Computed values

Within HISS, neutral interstitial Ga (Ga_i) in CaTi2Ga4 [I4/mmm, No. 139] (simulation box of 28 atoms) is found to have a near-Fermi-level density of states (DOS, window half-width ≈ 0.4 eV) of 0.438 states/eV per atom.